Simulation summary

PBEsol on rescaled r2SCAN geometries predicts that a suspended (100)-oriented film, 0.69 nm in thickness, of NbAs (niobium arsenide) (space group No. 109) (4 atomic layers, with 2.4 N atoms/nm² adsorbed in an ordered layer on the top face) (remark: functionals differ widely on its moments) has a maximum atomic magnetic moment of 0.06 μ_B, a minimum atomic magnetic moment m_min (negative when opposite to the largest moment) of 0.00 μ_B and a sum of local magnetic moments per 17-atom cell of 0.16 μ_B.

DFT (r2SCAN) predicts that (0001) cleavage through a layer of substitutional Ge on Ru sites in Ru (ruthenium metal) (space group No. 194) (3.95 Ge per nm² or 1 per 4 primitive cells of the plane, neutral cell, cut between atomic planes 2.13 Å apart) (remark: r2SCAN probably overstates the clean faces' magnetism) has a largest local moment μ_max for a cleavage gap opened by 0.45 Å without relaxation of 0.32 μ_B, a largest local moment μ_max for a cleavage gap opened by 0.65 Å without relaxation of 0.50 μ_B, a largest local moment μ_max for a cleavage gap opened by 0.9 Å without relaxation of 0.60 μ_B, a largest local moment μ_max for a cleavage gap opened by 1.4 Å without relaxation of 0.69 μ_B, a largest local moment μ_max for a cleavage gap opened by 2.2 Å without relaxation of 0.71 μ_B and a max. atomic magnetic moment (rigid cleavage, fully separated) of 0.67 μ_B.

PBEsol on rescaled r2SCAN geometries gives a suspended (0001)-oriented film, 0.23 nm in thickness, of Ti (titanium) (space group No. 194) (1 atomic layer) a maximum atomic magnetic moment of 1.39 μ_B and a sum of local magnetic moments per 1-atom cell of 1.39 μ_B.

RPBE on rescaled r2SCAN geometries predicts that a suspended (100)-oriented film, 1.14 nm in thickness, of Rh (rhodium metal) (space group No. 225) (6 atomic layers, with 6.9 Cl atoms/nm² adsorbed in an ordered layer on the top face) (remark: functionals differ widely on its moments) has a maximum atomic magnetic moment of 0.00 μ_B.

RPBE on rescaled r2SCAN geometries gives a free-standing 0.93 nm diameter [010] nanowire of Ru2Si (space group Pnma) (21 atoms per repeat, as Ru14Si7) (remark: functionals differ widely on its moments) a maximum atomic magnetic moment of 0.78 μ_B, a minimum atomic magnetic moment m_min (negative when opposite to the largest moment) of -0.12 μ_B and a sum of local magnetic moments per 21-atom cell of 2.42 μ_B.

DFT (r2SCAN) gives a suspended (11-20)-oriented film, 0.65 nm in thickness, of MoP (molybdenum phosphide) (space group No. 187) (4 atomic layers, with 5.6 N atoms/nm² adsorbed in an ordered layer on the top face) (remark: magnetic here, unlike the bulk, perhaps spuriously; functionals differ widely on its moments) a maximum atomic magnetic moment of 1.38 μ_B, a minimum atomic magnetic moment m_min (negative when opposite to the largest moment) of -0.03 μ_B and a sum of local magnetic moments per 9-atom cell of 2.06 μ_B.

PBEsol on rescaled r2SCAN geometries gives a suspended (100)-oriented film, 3.07 nm in thickness, of CoSi (cobalt monosilicide) (space group No. 198) (56 atomic layers, both faces Co/Si-terminated and cut 1.32 Å above the next Co/Si layer) (remark: functionals differ widely on its moments) a maximum atomic magnetic moment of 0.21 μ_B, a minimum atomic magnetic moment m_min (negative when opposite to the largest moment) of -0.06 μ_B and a sum of local magnetic moments per 56-atom cell of 0.34 μ_B.

DFT (r2SCAN) gives brittle cleavage parallel to the (111) crystallographic plane of SrO (strontia) (space group No. 225) (cut between atomic planes 1.49 Å apart, with Sr outermost on one side and O on the other) a largest local moment μ_max for a cleavage gap opened by 1.9 Å without relaxation of 0.42 μ_B, a largest local moment μ_max for a cleavage gap opened by 2.6 Å without relaxation of 0.60 μ_B and a largest local moment μ_max for a cleavage gap opened by 3.6 Å without relaxation of 0.71 μ_B.

DFT (r2SCAN) predicts that a free-standing 3.04 nm thick (112) film of TaP (space group I41md) (28 atomic layers, unlike faces with the top one Ta-terminated) (remark: magnetic here, unlike the bulk, perhaps spuriously; functionals differ widely on its moments) has a maximum atomic magnetic moment of 0.44 μ_B, a minimum atomic magnetic moment m_min (negative when opposite to the largest moment) of -0.01 μ_B and a sum of local magnetic moments per 56-atom cell of 0.86 μ_B.

DFT (r2SCAN) gives brittle cleavage parallel to the (0001) crystallographic plane of NbSi2 (niobium disilicide) (space group No. 180) (C40 structure, cut between atomic planes 2.19 Å apart, with Nb and Si outermost on both sides) (remark: r2SCAN probably overstates the clean faces' magnetism) a largest local moment μ_max for a cleavage gap opened by 2.6 Å without relaxation of 0.28 μ_B, a largest local moment μ_max for a cleavage gap opened by 3.6 Å without relaxation of 0.27 μ_B and a max. atomic magnetic moment (rigid cleavage, fully separated) of 0.24 μ_B.

DFT (r2SCAN) gives cleavage on the (111) plane of ZnTe (space group F-43m) (cut between atomic planes 2.65 Å apart, with Zn outermost on one side and Te on the other) a largest local moment μ_max for a cleavage gap opened by 3.6 Å without relaxation of 0.08 μ_B.

DFT (r2SCAN) predicts that a freestanding [110]-oriented nanowire, 1.18 nm in diameter, of Os2Al3 (space group No. 139) (35 atoms per repeat, as Al21Os14) (remark: partly reconstructed from the ideal cut; magnetic here, unlike the bulk, perhaps spuriously; its moments gain little, and may vanish with more k-points) has a maximum atomic magnetic moment of 0.75 μ_B, a minimum atomic magnetic moment m_min (negative when opposite to the largest moment) of -0.05 μ_B and a sum of local magnetic moments per 35-atom cell of 1.27 μ_B.

DFT (r2SCAN) predicts that a free-standing 0.21 nm thick (100) film of Mo2N (space group I41/amd) (1 atomic layer) (remark: magnetic here, unlike the bulk, perhaps spuriously) has a maximum atomic magnetic moment of 2.12 μ_B, a minimum atomic magnetic moment m_min (negative when opposite to the largest moment) of -2.12 μ_B and a sum of local magnetic moments per 6-atom cell of 0.00 μ_B.

RPBE on rescaled PBEsol geometries gives a freestanding [111]-oriented nanowire, 0.56 nm in diameter, of Ni (nickel) (space group No. 225) (14 atoms per repeat) (remark: a lower magnetic state may have been missed) a maximum atomic magnetic moment of 0.84 μ_B, a minimum atomic magnetic moment m_min (negative when opposite to the largest moment) of 0.71 μ_B and a sum of local magnetic moments per 14-atom cell of 11.04 μ_B.

PBEsol on rescaled r2SCAN geometries predicts that a suspended (111)-oriented film, 1.39 nm in thickness, of TiAl (titanium aluminide) (space group No. 123) (indices of the four-atom cell, 6 atomic layers) (remark: a lower magnetic state may have been missed) has a maximum atomic magnetic moment of 0.59 μ_B, a minimum atomic magnetic moment m_min (negative when opposite to the largest moment) of -0.02 μ_B and a sum of local magnetic moments per 12-atom cell of 1.40 μ_B.

RPBE on rescaled r2SCAN geometries predicts that a free-standing 0.82 nm diameter [10-10] nanowire of Ta2N (space group P-3m1) (21 atoms per repeat, as Ta14N7) (remark: another spin state competes) has a maximum atomic magnetic moment of 0.24 μ_B, a minimum atomic magnetic moment m_min (negative when opposite to the largest moment) of -0.12 μ_B and a sum of local magnetic moments per 21-atom cell of 0.48 μ_B.

DFT (r2SCAN) predicts that a free-standing 1.01 nm diameter [110] nanowire of ScAl (space group Pm-3m) (20 atoms per repeat, as Al10Sc10) (remark: magnetic here, unlike the bulk, perhaps spuriously) has a maximum atomic magnetic moment of 0.58 μ_B, a minimum atomic magnetic moment m_min (negative when opposite to the largest moment) of -0.02 μ_B and a sum of local magnetic moments per 20-atom cell of 2.34 μ_B.

DFT (r2SCAN) predicts that (110) cleavage through a layer of substitutional Si on Ru sites in RuAl (ruthenium aluminide) (space group No. 221) (1.99 Si per nm² or 1 per 4 primitive cells of the plane, neutral cell, cut between atomic planes 2.11 Å apart, with Ru and Al outermost on both sides) (remark: r2SCAN probably overstates the clean faces' magnetism) has a largest local moment μ_max for a cleavage gap opened by 0.54 Å without relaxation of 0.17 μ_B, a largest local moment μ_max for a cleavage gap opened by 0.65 Å without relaxation of 0.25 μ_B, a largest local moment μ_max for a cleavage gap opened by 0.9 Å without relaxation of 0.35 μ_B, a largest local moment μ_max for a cleavage gap opened by 1.4 Å without relaxation of 0.43 μ_B, a largest local moment μ_max for a cleavage gap opened by 2.2 Å without relaxation of 0.43 μ_B and a max. atomic magnetic moment (rigid cleavage, fully separated) of 0.41 μ_B.

r2SCAN on rescaled PBEsol geometries predicts that a free-standing 1.1 nm thick (110) film of Co (space group Fm-3m) (9 atomic layers) (remark: a lower magnetic state may have been missed) has a maximum atomic magnetic moment of 2.00 μ_B, a minimum atomic magnetic moment m_min (negative when opposite to the largest moment) of 1.84 μ_B and a sum of local magnetic moments per 9-atom cell of 17.09 μ_B.

DFT (r2SCAN) predicts that a freestanding [100]-oriented nanowire, 1.49 nm in diameter, of Al3Hf (space group No. 139) (D022 structure, 40 atoms per repeat, as Al30Hf10) (remark: partly reconstructed from the ideal cut; magnetic here, unlike the bulk, perhaps spuriously; functionals differ widely on its moments) has a maximum atomic magnetic moment of 0.22 μ_B, a minimum atomic magnetic moment m_min (negative when opposite to the largest moment) of -0.05 μ_B and a sum of local magnetic moments per 40-atom cell of 0.26 μ_B.

DFT (r2SCAN) gives cleavage on the (100) plane of InAs (space group F-43m) (cut between atomic planes 1.53 Å apart, with In outermost on one side and As on the other) a largest local moment μ_max for a cleavage gap opened by 1.4 Å without relaxation of 0.26 μ_B, a largest local moment μ_max for a cleavage gap opened by 1.9 Å without relaxation of 0.40 μ_B, a largest local moment μ_max for a cleavage gap opened by 2.6 Å without relaxation of 0.47 μ_B and a largest local moment μ_max for a cleavage gap opened by 3.6 Å without relaxation of 0.48 μ_B.

DFT (r2SCAN) predicts that a freestanding [110]-oriented nanowire, 0.44 nm in diameter, of Ru2Al3 (space group No. 139) (5 atoms per repeat, as Al3Ru2) (remark: magnetic here, unlike the bulk, perhaps spuriously; functionals differ widely on its moments; its moments gain little, and may vanish with more k-points) has a maximum atomic magnetic moment of 0.51 μ_B, a minimum atomic magnetic moment m_min (negative when opposite to the largest moment) of -0.02 μ_B and a sum of local magnetic moments per 5-atom cell of 0.75 μ_B.